Simulation summary

GGA-PBEsol predicts that ZrO2 (Pca2₁) doped with Ti at 6.25% of the cation sublattice (epitaxially strained to the (001) plane of the polar phase at 0% biaxial strain, in its own lowest-energy orientation, single Zr30Ti2O64 SQS) (remark: not checked against measurements) has a total energy relative to the ferroelectric orthorhombic (Pca2_1) film of 0.0 meV per formula unit. r²SCAN+rVV10 gives tetragonal (P42/nmc) Hf0.5Zr0.5O2 with Gd on 6.25% of the cation sites and compensating vacancies on 1.56% of the O sites (clamped to the polar phase's (111) plane at -3% biaxial strain, in its own lowest orientation, one quasi-random Hf15Zr15Gd2O63 cell) (remark: this method missed its lab check; the tetragonal cell is distorted, and is tetragonal only on average) a total energy relative to the ferroelectric orthorhombic (Pca2_1) film of -37.6 meV per formula unit. LDA gives monoclinic (P21/c) ZrO2 with Ca on 3.12% of the cation sites and compensating vacancies on 1.56% of the O sites (clamped to the polar phase's (001) plane at -2% biaxial strain, in its own lowest orientation, one quasi-random Zr31CaO63 cell) (remark: not checked against measurements) a total energy relative to the ferroelectric orthorhombic (Pca2_1) film of -19.2 meV per formula unit. LDA gives polar Pca2₁ ZrO2 containing Mg on 3.12% of cation sites together with compensating O-site vacancies on 1.56% of O sites (epitaxially strained to the (111) plane of the polar phase at -2% biaxial strain, in its own lowest-energy orientation, single Zr31MgO63 SQS) (remark: not checked against measurements) a total energy relative to the ferroelectric orthorhombic (Pca2_1) film of 0.0 meV per formula unit. r²SCAN predicts that HfO2:Mg (3.12 cat%) in the monoclinic P21/c phase with compensating V_O on 1.56% of sites (epitaxially strained to the (001) plane of the polar phase at +1% biaxial strain, in its own lowest-energy orientation, single Hf31MgO63 SQS) (remark: not checked against measurements) has a total energy relative to the ferroelectric orthorhombic (Pca2_1) film of -55.9 meV per formula unit. LDA predicts that Ge-doped monoclinic ZrO2 (P21/c) with 6.25% of cation sites substituted (epitaxially strained to the (001) plane of the polar phase at 0% biaxial strain, in its own lowest-energy orientation, single Zr30Ge2O64 SQS) (remark: not checked against measurements) has a total energy relative to the ferroelectric orthorhombic (Pca2_1) film of -23.2 meV per formula unit. GGA-PBEsol predicts that antipolar Pbca-Hf0.5Zr0.5O2 with 6.25% of the host cations replaced by lanthanum and 1.56% of the oxygen sites left vacant to compensate (epitaxially strained to the (111) plane of the polar phase at -3% biaxial strain, in its own lowest-energy orientation, single Hf15Zr15La2O63 SQS) (remark: not checked against measurements) has a total energy relative to the ferroelectric orthorhombic (Pca2_1) film of 0.8 meV per formula unit. r²SCAN predicts that monoclinic (P21/c) HfO2 with Ti on 6.25% of the cation sites (clamped to the polar phase's (111) plane at 0% biaxial strain, in its own lowest orientation, one quasi-random Hf30Ti2O64 cell) (remark: not checked against measurements; the monoclinic phase is strongly distorted) has a total energy relative to the ferroelectric orthorhombic (Pca2_1) film of 7.1 meV per formula unit. r²SCAN gives Si-doped antipolar orthorhombic Pbca HfO2 with 6.25% of the cation sites occupied by Si (epitaxially strained to the (111) plane of the polar phase at -1% biaxial strain, in its own lowest-energy orientation, single Hf30Si2O64 SQS) (remark: not checked against measurements) a total energy relative to the ferroelectric orthorhombic (Pca2_1) film of 18.0 meV per formula unit. HSE06 on r²SCAN+rVV10 geometries gives t-phase HfO2 (space group P42/nmc) with 6.25 cation% Ce (epitaxially strained to the (111) plane of the polar phase at -2% biaxial strain, in its own lowest-energy orientation, single Hf30Ce2O64 SQS) (remark: the same calculation in r2SCAN+rVV10 missed its lab check; the tetragonal cell is distorted, and is tetragonal only on average) a total energy relative to the ferroelectric orthorhombic (Pca2_1) film of 2.3 meV per formula unit. r²SCAN predicts that polar Pca2₁ Hf0.5Zr0.5O2 containing Ca on 3.12% of cation sites together with compensating O-site vacancies on 1.56% of O sites (epitaxially strained to the (111) plane of the polar phase at -3% biaxial strain, in its own lowest-energy orientation, single Zr16Hf15CaO63 SQS) (remark: not checked against measurements) has a total energy relative to the ferroelectric orthorhombic (Pca2_1) film of -0.4 meV per formula unit. r²SCAN predicts that charge-compensated Gd-doped tetragonal ZrO2 (P42/nmc) with Gd on 6.25% of cation sites and vacancies on 1.56% of O sites (epitaxially strained to the (111) plane of the polar phase at 0% biaxial strain, in its own lowest-energy orientation, single Zr30Gd2O63 SQS) (remark: the same calculation in r2SCAN+rVV10 missed its lab check) has a total energy relative to the ferroelectric orthorhombic (Pca2_1) film of 6.0 meV per formula unit. GGA-PBEsol predicts that Hf0.5Zr0.5O2 (Pca2₁) doped with Si at 6.25% of the cation sublattice (epitaxially strained to the (111) plane of the polar phase at 0% biaxial strain, in its own lowest-energy orientation, single Hf15Zr15Si2O64 SQS) (remark: not checked against measurements) has a total energy relative to the ferroelectric orthorhombic (Pca2_1) film of 0.0 meV per formula unit. r²SCAN predicts that tetragonal (P42/nmc) Hf0.5Zr0.5O2 with Al on 6.25% of the cation sites and compensating vacancies on 1.56% of the O sites (clamped to the polar phase's (001) plane at -2% biaxial strain, in its own lowest orientation, one quasi-random Hf15Zr15Al2O63 cell) (remark: the same calculation in r2SCAN+rVV10 missed its lab check) has a total energy relative to the ferroelectric orthorhombic (Pca2_1) film of 14.4 meV per formula unit. r²SCAN+rVV10 predicts that polar Pca2₁ ZrO2 containing Sc on 6.25% of cation sites together with compensating O-site vacancies on 1.56% of O sites (epitaxially strained to the (111) plane of the polar phase at +2% biaxial strain, in its own lowest-energy orientation, single Zr30Sc2O63 SQS) (remark: not checked against measurements) has a total energy relative to the ferroelectric orthorhombic (Pca2_1) film of 0.0 meV per formula unit. LDA gives polar Pca2₁ Hf0.5Zr0.5O2 containing Ga on 6.25% of cation sites together with compensating O-site vacancies on 1.56% of O sites (epitaxially strained to the (001) plane of the polar phase at -2% biaxial strain, in its own lowest-energy orientation, single Hf15Zr15Ga2O63 SQS) (remark: not checked against measurements) a total energy relative to the ferroelectric orthorhombic (Pca2_1) film of -22.7 meV per formula unit. HSE06 on r²SCAN+rVV10 geometries gives t-phase ZrO2 (space group P42/nmc) with 6.25 cation% Si (epitaxially strained to the (001) plane of the polar phase at -3% biaxial strain, in its own lowest-energy orientation, single Zr30Si2O64 SQS) (remark: the same calculation in r2SCAN+rVV10 missed its lab check; the tetragonal cell is distorted, and is tetragonal only on average) a total energy relative to the ferroelectric orthorhombic (Pca2_1) film of -69.9 meV per formula unit. HSE06 on r²SCAN+rVV10 geometries predicts that Ge-doped antipolar orthorhombic Pbca Hf0.5Zr0.5O2 with 6.25% of the cation sites occupied by Ge (epitaxially strained to the (111) plane of the polar phase at +2% biaxial strain, in its own lowest-energy orientation, single Hf15Zr15Ge2O64 SQS) (remark: not checked against measurements) has a total energy relative to the ferroelectric orthorhombic (Pca2_1) film of 49.4 meV per formula unit. r²SCAN predicts that antipolar Pbca-ZrO2 with 6.25% of the host cations replaced by aluminum and 1.56% of the oxygen sites left vacant to compensate (epitaxially strained to the (001) plane of the polar phase at -3% biaxial strain, in its own lowest-energy orientation, single Zr30Al2O63 SQS) (remark: not checked against measurements) has a total energy relative to the ferroelectric orthorhombic (Pca2_1) film of -49.7 meV per formula unit. HSE06 on r²SCAN+rVV10 geometries gives antipolar Pbca-Hf0.5Zr0.5O2 with 6.25% of the host cations replaced by yttrium and 1.56% of the oxygen sites left vacant to compensate (epitaxially strained to the (111) plane of the polar phase at +3% biaxial strain, in its own lowest-energy orientation, single Hf15Zr15Y2O63 SQS) (remark: not checked against measurements) a total energy relative to the ferroelectric orthorhombic (Pca2_1) film of 3.4 meV per formula unit. GGA-PBEsol gives antipolar Pbca-HfO2 with 3.12% of the host cations replaced by calcium and 1.56% of the oxygen sites left vacant to compensate (epitaxially strained to the (001) plane of the polar phase at -2% biaxial strain, in its own lowest-energy orientation, single Hf31CaO63 SQS) (remark: not checked against measurements) a total energy relative to the ferroelectric orthorhombic (Pca2_1) film of -45.3 meV per formula unit. LDA gives Ti-doped antipolar orthorhombic Pbca Hf0.5Zr0.5O2 with 6.25% of the cation sites occupied by Ti (epitaxially strained to the (111) plane of the polar phase at +1% biaxial strain, in its own lowest-energy orientation, single Hf15Zr15Ti2O64 SQS) (remark: not checked against measurements) a total energy relative to the ferroelectric orthorhombic (Pca2_1) film of -8.0 meV per formula unit. r²SCAN predicts that antipolar Pbca-Hf0.5Zr0.5O2 with 3.12% of the host cations replaced by magnesium and 1.56% of the oxygen sites left vacant to compensate (epitaxially strained to the (111) plane of the polar phase at +3% biaxial strain, in its own lowest-energy orientation, single Zr16Hf15MgO63 SQS) (remark: not checked against measurements) has a total energy relative to the ferroelectric orthorhombic (Pca2_1) film of 11.2 meV per formula unit. HSE06 on r²SCAN+rVV10 geometries predicts that HfO2:Sr (3.12 cat%) in the monoclinic P21/c phase with compensating V_O on 1.56% of sites (epitaxially strained to the (111) plane of the polar phase at +3% biaxial strain, in its own lowest-energy orientation, single Hf31SrO63 SQS) (remark: not checked against measurements) has a total energy relative to the ferroelectric orthorhombic (Pca2_1) film of -35.6 meV per formula unit.